DFT results

With r2SCAN meta-GGA, we obtain for Al2ZnSe4 (space group No. 156) a net magnetization of 0.00 μ_B/atom.

Calculations on TiBeCuPN4 (space group No. 82) with r2SCAN meta-GGA yield a net magnetization of 0.00 μ_B/atom.

With r²SCAN+U, we obtain for TiPdO2 (space group No. 6) (remark: the magnetic order is undecided) a net magnetization of 0.10 μ_B/atom.

Calculations on Nb8LaO14 (space group No. 55) with r2SCAN meta-GGA yield a net magnetization of 0.00 μ_B/atom.

With SCAN, we obtain for SrCsI3 (space group No. 63) a net magnetization of 0.00 μ_B/atom.

With r²SCAN+rVV10, we obtain for Zn2IrSb (space group No. 36) a net magnetization of 0.00 μ_B/atom.

Calculations on Mn2NiTe4 (space group No. 14) with r²SCAN+rVV10 yield a net magnetization of 0.00 μ_B/atom.

With DFT (PBEsol), we obtain for Be2Nb2O7 (space group P-1) a net magnetization of 0.00 μ_B/atom.

Calculations on Rh2La (space group No. 141) with r2SCAN meta-GGA yield a net magnetization of 0.00 μ_B/atom.

Calculations on PdS2O7 (space group No. 63) with vdW-DF-cx yield a net magnetization of 0.00 μ_B/atom.

With r2SCAN meta-GGA, we obtain for NiBaTe3 (space group No. 2) (remark: the magnetic order is undecided) a net magnetization of 0.22 μ_B/atom.

With r²SCAN+rVV10, we obtain for Sn2InCuSiN4 (space group No. 160) a net magnetization of 0.00 μ_B/atom.

Calculations on GaCoCr2 (space group No. 10) with r2SCAN meta-GGA yield a net magnetization of 0.10 μ_B/atom.

With r2SCAN meta-GGA, we obtain for Sr2TiVN4 (space group P4/nmm) a net magnetization of 0.00 μ_B/atom.

Calculations on Ni24Fe3Si5 (space group No. 221) with r2SCAN meta-GGA yield a net magnetization of 0.58 μ_B/atom.

Calculations on AlGaPd (space group No. 166) with r2SCAN meta-GGA yield a net magnetization of 0.00 μ_B/atom.